HSE06-D3(BJ)//r²SCAN+rVV10 with a ωB97M-V cluster correction predicts that the etch step (*O)3Si(OH) + H2O(g) → (*O)2Si(OH)2 + *OH (H2O breaking the Si-O back bond, with a neighbouring group of the surface as the proton's relay) on α-quartz SiO2(10-10) at 7.6 vicinal silanol groups/nm² (1.31 nm² slab model) (remark: r2SCAN+rVV10 missed its lab check on barriers) has an activation barrier relative to the adsorbed reactants of 2.70 eV, a ΔETS vs. isolated reactants of 2.08 eV and an Ea (reverse) of 0.65 eV.